Computed values

Calculations on Ag2In in Pmm2 (+1.2% biaxial strain in the (100) plane) with DFT-PBE yield a volume of 20 Å³/atom.